Computed values

Q: What does PET-OMat-S (machine-learned potential) give for bismuth ruthenium iron oxide (Bi₂RuFeO₆) (R3)?
A: The GH is 33.05 GPa, the Young's modulus E in the Hill approximation is 89.63 GPa, the elastic stiffness c11 is 186.8 GPa, the elastic stiffness c12 is 127.1 GPa, the elastic stiffness c13 is 70.60 GPa and the elastic stiffness c33 is 104.3 GPa.

Q: What does MACE-MPA-0 (machine-learned potential) give for W3MoB8 (P3m1)?
A: The GH is 193.7 GPa, the Young's modulus E in the Hill approximation is 486.6 GPa, the elastic stiffness c11 is 614.0 GPa, the elastic stiffness c12 is 159.7 GPa, the elastic stiffness c13 is 211.8 GPa and the elastic stiffness c33 is 602.1 GPa.

Q: What does PBEsol give for AsIn₃P₂ (P3m1)?
A: The GH is 29.91 GPa, the Young's modulus E in the Hill approximation is 77.36 GPa, the elastic stiffness c11 is 108.7 GPa, the elastic stiffness c12 is 42.61 GPa and the elastic stiffness c13 is 35.51 GPa.

Task: estimate the PET-OMat-S (machine-learned potential) result for indium gallium nitride (In₂GaN₃) (I4/mmm).
Answer: GH 96.36 GPa, Young's modulus E in the Hill approximation 242.5 GPa, elastic stiffness c11 323.3 GPa, elastic stiffness c12 59.57 GPa, elastic stiffness c13 125.3 GPa and elastic stiffness c33 238.2 GPa

Q: What does PET-OMat-S (machine-learned potential) give for MnCo2Pd (P4mm)?
A: The GH is 57.21 GPa, the Young's modulus E in the Hill approximation is 152.6 GPa, the νH is 0.334, the polycrystalline longitudinal sound velocity is 5.036 km/s, the polycrystalline transverse sound velocity is 2.514 km/s and the elastic Debye temperature θD is 358.9 K.

Q: What does SevenNet-l3i5 (machine-learned potential) give for barium lead tin oxide (Ba₂PbSnO₆) (P4/mmm)?
A: The GH is 71.58 GPa, the Young's modulus E in the Hill approximation is 178.0 GPa, the elastic stiffness c11 is 222.1 GPa, the elastic stiffness c12 is 62.67 GPa, the elastic stiffness c13 is 62.95 GPa and the elastic stiffness c33 is 220.4 GPa.

Task: estimate the SevenNet-l3i5 (machine-learned potential) result for C₅HfSi₄ (I4̄).
Answer: GH 91.08 GPa, Young's modulus E in the Hill approximation 235.9 GPa, elastic stiffness c11 292.6 GPa, elastic stiffness c12 132.5 GPa, elastic stiffness c13 153.8 GPa and elastic stiffness c33 261.1 GPa

Task: estimate the MACE-MPA-0 (machine-learned potential) result for half-Heusler BiLuNi.
Answer: GH 49.24 GPa, Young's modulus E in the Hill approximation 126.0 GPa, elastic stiffness c11 168.3 GPa, elastic stiffness c12 58.48 GPa, elastic stiffness c44 45.77 GPa and νH 0.279

Task: estimate the PET-MAD-S 1.6 (machine-learned potential) result for tungsten rhenium oxide (WReO₆) (P4/mmm).
Answer: GH 126.0 GPa, Young's modulus E in the Hill approximation 321.5 GPa, νH 0.276, polycrystalline longitudinal sound velocity 7.516 km/s, polycrystalline transverse sound velocity 4.178 km/s and elastic Debye temperature θD 583.1 K

Q: What does PBEsol give for tin zirconium oxide (SnZr₂O₆) (C2)?
A: The GH is 7.49 GPa, the Young's modulus E in the Hill approximation is 13.73 GPa, the νH is -0.083, the polycrystalline longitudinal sound velocity is 2.120 km/s and the polycrystalline transverse sound velocity is 1.555 km/s.

Task: estimate the MACE-MPA-0 (machine-learned potential) result for ScZnTl intermetallic (P6₃/mmc).
Answer: GH 43.00 GPa, Young's modulus E in the Hill approximation 108.3 GPa, elastic stiffness c11 140.7 GPa, elastic stiffness c12 56.51 GPa, elastic stiffness c13 40.03 GPa and elastic stiffness c33 125.7 GPa

Q: What does PBE give for cubic RbCdCl3 (Pm-3m)?
A: The GH is 13.27 GPa, the Young's modulus E in the Hill approximation is 34.80 GPa, the elastic stiffness c11 is 54.56 GPa, the elastic stiffness c12 is 18.81 GPa and the elastic stiffness c44 is 10.85 GPa.